Computed values

Q: What does rev-vdW-DF2 give for the reaction Ru(C2H5)Cp(CO)2(g) + 7 O2(g) → Ru(s) + 7 CO2(g) + 2 CO(g) + 5 H2(g) (remark: this method missed its lab check, putting depositions too far uphill)?
A: The electronic reaction energy is -25.77 eV, the reaction free energy with each gas at 1 bar (200 °C) is -29.97 eV, the reaction free energy with each gas at 1 bar (300 °C) is -30.68 eV and the reaction free energy with each gas at 1 bar (400 °C) is -31.40 eV.

Task: estimate the optB88-vdW//rev-vdW-DF2 result for the reaction Ni(EtCp)2(g) + 2/3 Si3H8(g) → NiSi2(s) + 2 cyclo[C(CCH2)CHCHCHCH](g) + 17/3 H2(g) (remark: this method missed its lab check, putting depositions too far uphill).
Answer: electronic reaction energy 3.87 eV, reaction free energy with each gas at 1 bar (200 °C) -0.52 eV, reaction free energy with each gas at 1 bar (300 °C) -1.26 eV and reaction free energy with each gas at 1 bar (400 °C) -2.00 eV

Q: What does rev-vdW-DF2 give for the reaction Co(EtCp)2(g) + 4 SiH3Cl(g) → CoSi2(s) + 2 cyclo[C(CHCH3)CHCHCHCH](g) + 2 SiCl2(g) + 7 H2(g) (remark: this method missed its lab check, putting depositions too far uphill)?
A: The electronic reaction energy is 2.85 eV, the reaction free energy with each gas at 1 bar (200 °C) is -1.33 eV, the reaction free energy with each gas at 1 bar (300 °C) is -2.09 eV and the reaction free energy with each gas at 1 bar (400 °C) is -2.85 eV.

Q: What does RPBE//rev-vdW-DF2 give for the reaction Ir(CH2CHCHCH2)Cp(g) + N2H4(g) → Ir(s) + 9/2 C2H2(g) + 3 H2(g) + N2(g) (remark: this method missed its lab check, putting depositions too far uphill)?
A: The electronic reaction energy is 7.79 eV, the reaction free energy with each gas at 1 bar (200 °C) is 2.07 eV, the reaction free energy with each gas at 1 bar (300 °C) is 1.10 eV and the reaction free energy with each gas at 1 bar (400 °C) is 0.11 eV.

Q: What does optB88-vdW//rev-vdW-DF2 give for the reaction Rh(acac)3(g) + 3/2 Si2H6(g) → Rh(s) + 3 SiH3OC(CH3)(CHC(CH3)(O))(g) (acac: acetylacetonate) (remark: this method missed its lab check, putting depositions too far uphill)?
A: The electronic reaction energy is -1.33 eV, the reaction free energy with each gas at 1 bar (200 °C) is -1.89 eV, the reaction free energy with each gas at 1 bar (300 °C) is -2.01 eV and the reaction free energy with each gas at 1 bar (400 °C) is -2.12 eV.

Q: What does r2SCAN+rVV10//rev-vdW-DF2 give for the conversion of MoF5(g) + 5/3 (CH3)2NNH2(g) to Mo(s) + 5/3 CH3NCH2(g) + 5/6 N2(g) + 5 HF(g) (remark: this method missed its lab check, putting depositions too far uphill)?
A: The electronic reaction energy is 2.07 eV, the reaction free energy with each gas at 1 bar (200 °C) is -1.45 eV, the reaction free energy with each gas at 1 bar (300 °C) is -2.11 eV and the reaction free energy with each gas at 1 bar (400 °C) is -2.77 eV.

Task: estimate the r2SCAN+rVV10//rev-vdW-DF2 result for the 1:3 reaction of gaseous TiF4 and SiH3CH3 yielding one formula unit of solid TiSi2 plus SiF4(g), 3 H2(g) and 3 CH4(g) (remark: this method missed its lab check, putting depositions too far uphill).
Answer: electronic reaction energy -2.40 eV, reaction free energy with each gas at 1 bar (200 °C) -3.52 eV, reaction free energy with each gas at 1 bar (300 °C) -3.76 eV and reaction free energy with each gas at 1 bar (400 °C) -4.00 eV

Q: What does rev-vdW-DF2 give for the reaction 8/3 Ti(CH3)Cl3(g) + 10/3 Al(CH3)3(g) → TiAl2(s) + 5/3 TiCl4(g) + 4/3 Al(CH3)2Cl(g) + 10 CH3(g) (remark: this method missed its lab check, putting depositions too far uphill)?
A: The electronic reaction energy is 16.59 eV, the reaction free energy with each gas at 1 bar (200 °C) is 11.52 eV, the reaction free energy with each gas at 1 bar (300 °C) is 10.63 eV and the reaction free energy with each gas at 1 bar (400 °C) is 9.75 eV.

Q: What does rev-vdW-DF2 give for the reaction 1/3 Ru(s) + Zn(C2H5)2(g) → 1/3 RuZn3(s) + 3/2 C(s) + 5/2 CH4(g) (remark: this method missed its lab check, putting depositions too far uphill)?
A: The electronic reaction energy is -2.44 eV, the reaction free energy with each gas at 1 bar (200 °C) is -3.19 eV, the reaction free energy with each gas at 1 bar (300 °C) is -3.33 eV and the reaction free energy with each gas at 1 bar (400 °C) is -3.46 eV.

Q: What does rev-vdW-DF2 give for the reaction MoI4(g) + 6 SiH3Cl(g) → MoSi2(s) + SiI4(g) + 3 SiCl2(g) + 9 H2(g) (remark: this method missed its lab check, putting depositions too far uphill)?
A: The electronic reaction energy is 0.40 eV, the reaction free energy with each gas at 1 bar (200 °C) is -3.07 eV, the reaction free energy with each gas at 1 bar (300 °C) is -3.70 eV and the reaction free energy with each gas at 1 bar (400 °C) is -4.34 eV.